DFT results

Crystal & Symmetry & System & Theory & Remark & Total magnetic moment per atom [μB/atom] & experiment \\
\hline
lacunar spinel Mo$_4$GaS$_8$ & F$\bar{4}$3m & (001) surface plane, thickness t = 4.8 Å & r²SCAN+D3(BJ)-ATM & - & 0.1 & - \\
RuCoAl & I4mm & (100) surface, 7.1 Å film & PBEsol & - & 0.5 & - \\
CoFe & P2$_1$/m & (010) surface plane, thickness t = 11.8 Å & PBEsol & - & 2.2 & - \\
CoCuAl & F$\bar{4}$3m & (110) surface plane, thickness t = 5.8 Å & PBEsol & doubtful & 0.2 & - \\
ordered MnS$_{0.5}$Te$_{0.5}$ & R3m & (11$\bar{2}$0) surface plane, thickness t = 8.3 Å & PBEsol & - & 2.5 & - \\
MnBi & P6$_3$/mmc & (11$\bar{2}$0) surface plane, thickness t = 4.3 Å & PBE & - & 1.7 & - \\
NiAs-type CrTe & P63/mmc & (10-10) surface, 14.0 Å film & PBE & - & 1.9 & - \\
Cu3Au-type PtNi$_3$ & - & - & LDA & - & 0.6 & saturation moment per atom 0.38 μB (Cu3Au type (L1_2), ordered, annealed, ordered; extrapolated to 0 K) \\
GeCrTe3 & R-3 & sheet, 1 layer & HSE06 & - & 0.6 & - \\
Fe5Ni & Cmmm & (010) surface, 12.1 Å film & PBE & - & 2.3 & - \\
TiFeB$_2$ & Pmn2$_1$ & (100) surface plane, thickness t = 9.1 Å & r2SCAN & not the ground state & 0.4 & - \\
NbMnP & Pnma & - & LDA (VWN) & - & 0.3 & - \\